{"compound": "monoclinic silver aluminum lead sulfide (AgAlPbS4)", "space_group": "C2", "method": "rSCAN", "harmonic average of the effective mass of holes over crystal directions [mₑ]": 0.674}
{"compound": "hexagonal CO2", "space_group": "P6222", "method": "LDA", "remark": "doubtful", "harmonic average of the effective mass of holes over crystal directions [mₑ]": 1.748}
{"compound": "triclinic C22H24S2", "space_group": "P-1", "system": "at 0.5 GPa", "method": "rVV10", "remark": "doubtful", "harmonic average of the effective mass of holes over crystal directions [mₑ]": 2.605}
{"compound": "monoclinic Lu2Si2O7", "space_group": "C2/m", "system": "at 4.5 GPa", "method": "r²SCAN", "harmonic average of the effective mass of holes over crystal directions [mₑ]": 2.629}
{"compound": "monoclinic copper indium aluminum oxide (Cu2InAlO4)", "space_group": "P2/m", "system": "+1% biaxial strain in the (100) plane", "method": "GGA-PBEsol", "remark": "doubtful", "harmonic average of the effective mass of holes over crystal directions [mₑ]": 1.168}
{"compound": "cubic Al2Si2O7", "space_group": "Fd-3m", "method": "rSCAN", "harmonic average of the effective mass of holes over crystal directions [mₑ]": 1.447}
{"compound": "orthorhombic barium strontium calcium sulfide (BaSr2CaS4)", "space_group": "Cmmm", "system": "-2% biaxial strain in the (001) plane", "method": "r²SCAN", "harmonic average of the effective mass of holes over crystal directions [mₑ]": 0.573, "E_strained − E_unstrained [meV/atom]": 7.723, "average in-plane stress (tensile positive) [GPa]": -2.226}
{"compound": "Sn3O4", "space_group": "P21/c", "system": "-1.5% uniaxial strain along [001]", "method": "AK13", "harmonic average of the effective mass of holes over crystal directions [mₑ]": 3.516}
{"compound": "monoclinic barium tin telluride (Ba2SnTe3)", "space_group": "C2/c", "system": "+1.5% biaxial strain in the (001) plane", "method": "AM05", "harmonic average of the effective mass of holes over crystal directions [mₑ]": 1.011}
{"compound": "triclinic C10H6Se2", "space_group": "P-1", "method": "r²SCAN+D3(BJ)", "harmonic average of the effective mass of holes over crystal directions [mₑ]": 2.099}
{"compound": "trigonal copper cobalt aluminum oxide (Cu2CoAlO4)", "space_group": "P-3m1", "method": "MS-PBEl", "harmonic average of the effective mass of holes over crystal directions [mₑ]": 6.152}
{"compound": "monoclinic Al2SeS", "space_group": "P21/m", "method": "r²SCAN+D3(BJ)", "harmonic average of the effective mass of holes over crystal directions [mₑ]": 0.616, "Voigt–Reuss–Hill shear modulus [GPa]": 19.34, "polycrystalline Young's modulus (Hill) [GPa]": 48.35}
{"compound": "tetragonal LaBi2O4Cl", "space_group": "P4/mmm", "system": "+0.5% biaxial strain in the (001) plane", "method": "PBEsol+D3(BJ)-ATM", "remark": "doubtful", "harmonic average of the effective mass of holes over crystal directions [mₑ]": 1.000}
{"compound": "triclinic C10H14O4Pt", "space_group": "P-1", "system": "-2.4% biaxial strain in the (001) plane, other dimensions held", "method": "HSE06+D3", "remark": "doubtful", "harmonic average of the effective mass of holes over crystal directions [mₑ]": 1.945}
{"compound": "CdScSbS", "space_group": "R3m", "method": "WC", "remark": "doubtful: the gap is so narrow that the bands may be inverted", "harmonic average of the effective mass of holes over crystal directions [mₑ]": 1.251}
{"compound": "trigonal Sn4SiS4Se6", "space_group": "P3m1", "method": "r²SCAN", "harmonic average of the effective mass of holes over crystal directions [mₑ]": 0.547}